First-principles data

* Cu5Al4 [I4/mmm, #139], (110) slab, 16.7 Å film: DFT-HSE06 (remark: doubtful: it includes the strain energy of another functional's geometry) surface energy 1.42 J/m2
* ordered Hg0.5Zn0.5S, thin film exposing the (11-20) face, about 8 Å thick (on the ordered crystal's own axes), with Te for the outermost S: PBEsol+D3(BJ) electron affinity 3.97 eV
* MgFeF4 [C2/c, #15]: mTASK largest spin moment on one atom 3.815 μB
* Tl4CdHgSe4 [P2/m, #10]: PBEsol+D3 hole mass (harmonic mean over directions) 1.406 m_e
* InSbO3, germanium substitutional on indium in a sheet, 1 in 6: DFT-r2SCAN electron affinity 2.76 eV
* SrMo6PS7 [R-3, #148], far pair: DFT-r2SCAN shortest distance between the two P atoms 5.638 Å
* AgCuSnTe3 [P21/m], neutral H interstitial, 24-atom cell: HSEsol density of states within about 0.4 eV of the Fermi level 0.302 states/eV per atom
* U2AsN2 [P-3m1, #164]: DFT-PBEsol calculated band gap 0.00 eV
* Rb2SnTe5 [Fmmm, #69], arsenic substitutional on tellurium (6-fold site), 1 in 20: HSE12 calculated widest gap near the Fermi level 0.957 eV, calculated gap between filled and empty levels 0.957 eV, net spin moment of the cell 1 μB, largest spin moment on one atom 0.312 μB
* TaNb4Ge3 [I4/mcm, #140], (100) slab, 10.1 Å film: DFT-r2SCAN work function 4.29 eV
* Co5Ni2 [C2/m, #12], (001) slab, 10.8 Å film: DFT-HSE06 work function 4.02 eV
* FeNb2S6, phosphorus substitutional on sulfur (site 1 of 3) in a sheet, 1 in 18: DFT-HSE06 (remark: doubtful: this k-mesh is coarse for a metal) work function 5.72 eV
* MgZn5Te6 [P3m1, #156], gold substitutional on zinc (site 2 of 5), 1 in 15: DFT-PBEsol substitution energy 1.34 eV
* CsInBr2 [C2/c, #15], neutral indium vacancy, 32-atom cell, from the pure elements: DFT-r2SCAN defect formation energy 0.91 eV
* Bi2Sb2S3Se3 [Pmc2_1, #26], two-dimensional crystal, 2 layers: rVV10 (remark: doubtful) electron affinity 4.75 eV
* Ti4InSnC2 [P-6m2, #187], (11-20) slab, 7.8 Å film: r2SCAN+SOC work function 3.56 eV
* HfTi4NbN6 [P4/mmm, #123], zirconium substitutional on titanium (site 2 of 2), 1 in 16: DFT-r2SCAN (remark: doubtful: it includes the strain energy of another functional's geometry) substitution energy 0.20 eV
* TaNbW2Co12 [P3m1, #156], neutral tantalum-on-cobalt antisite defect (next to 8 Co, 1 Nb and 3 W), 48-atom cell, from the pure elements: DFT-PBEsol (remark: doubtful: the cells may be in different spin or electronic states, so their differences needn't come from the stated change) defect formation energy 1.41 eV
* LiSrCuF6 [P312, #149], neutral helium interstitial, 27-atom cell, from the pure elements: SevenNet-l3i5+D3(BJ) (machine-learned potential) defect formation energy -0.40 eV
* GeSe2 [P3_121, #152]: DFT-HSE06 density 4.639 g/cm³, mean distance to the nearest neighbour 2.374 Å, lattice constant a 6.210 Å, lattice constant c 7.413 Å, mean distance from Se to its 2 nearest neighbours 2.379 Å; vs experiment: GeSe2 (amorphous): density 4.22 g/cm³
* V2Ir3Pt3 [P-6m2, #187], iron substitutional on vanadium (site 2 of 2), 1 in 6: MS1 (remark: doubtful: the cells may be in different spin or electronic states, so their differences needn't come from the stated change) density of states within about 0.4 eV of the Fermi level 0.708 states/eV per atom
* Ga3PAs2 [Cc], (010) surface, 11.8 Å film: DFT-PBEsol calculated smallest direct gap 1.246 eV
* MnSn2SbO8 [Cmmm]: DFT-HSE06 density of states within about 0.4 eV of the Fermi level 0.000 states/eV per atom, largest spin moment on one atom 3.520 μB
* YHfIr2 [P4/mmm, #123], titanium substitutional on hafnium, 1 in 8: DFT-PBEsol substitution energy 0.43 eV